{"formula": "tetragonal (P42/nmc) HfO2 with Sc on 12.5% of the cation sites and W on 6.25% of the cation sites", "case": "stress-free, one quasi-random Hf26Sc4W2O64 cell", "xc": "r2SCAN+rVV10", "remark": "the tetragonal cell is distorted, and is tetragonal only on average", "average AIM (Bader) charge of Sc [e]": 2.14, "average AIM (Bader) charge of Hf [e]": 2.74, "average AIM (Bader) charge of W [e]": 3.13, "average AIM (Bader) charge of O [e]": -1.34}
{"formula": "monoclinic ZrO₂, space group P21/c, doped with scandium (12.5% of cation sites) and containing 3.12% compensating oxygen vacancies", "case": "coherent with the (001) plane of the polar phase at -2% biaxial strain, in its own most stable orientation, one SQS supercell (Zr₂₈Sc₄O₆₂)", "xc": "r2SCAN+rVV10", "average AIM (Bader) charge of Sc [e]": 2.10, "average AIM (Bader) charge of Zr [e]": 2.67, "average AIM (Bader) charge of O [e]": -1.34}
{"formula": "Sc/Mo co-substituted Pca2₁ ZrO₂ (Sc on 6.25% of cation sites, Mo on 3.12% of cation sites)", "case": "stress-free, Zr₂₉Sc₂MoO₆₄ SQS supercell, one configuration", "xc": "r2SCAN+rVV10", "average AIM (Bader) charge of Sc [e]": 2.13, "average AIM (Bader) charge of Mo [e]": 2.85}